Crystal, Space group, System, Method, Distance between Al and its 6 nearest O neighbours [Å], Al–O bond-stretching force constant (6 nearest O neighbours) [eV/Å²]
MgO, Fm-3m, "Al_Mg, charge state +1", r2SCAN, 1.97, 1.6